Compound; Symmetry; System; Method; Remark; Result
a-InGaO (In:Ga = 2:1); -; "In atom (bonded to 7 O; to 6 O without the defect; 2.60 Å from the defect) at interstitial H (charge -1; as a hydroxyl; nearest metals In at 2.6 Å, In at 2.6 Å, In at 2.6 Å, Ga at 2.8 Å and In at 2.9 Å)"; r²SCAN; "not checked against measurements; a learned potential made the glass; it may ionize in a larger cell; metals trap two of the electrons, and in HSE06 such forms are almost never as stable as charge +1; without the cell's charged background, about 0.2 eV higher per unit of positive charge; with the core hole its sign may differ"; "In 1s binding energy shift without final-state effects, relative to the In average in the defect-free film 0.11 eV; initial-state contribution to the In 1s binding energy shift, referenced to the same atom with no defect present -0.17 eV"
HfZrO4; Pc; C on O's site next to Y on Zr's site, polar orthorhombic phase, Hf and Zr in alternate (001) planes, charge 0, spin 1/2, on the O site with 2 Hf and 1 Zr at a mean 2.11 Å, about C1 symmetry, nucleus: Zr with 7 O at 2.00 to 2.27 Å and 1 C at 2.73 Å, 2.73 Å from the atom with the most spin; r²SCAN on HSE06 geometries; this charge is never the stable one; "e²qQ/h (⁹¹Zr) 28.2 MHz; N↑ − N↓ in the atom's Voronoi cell 0.013 electrons"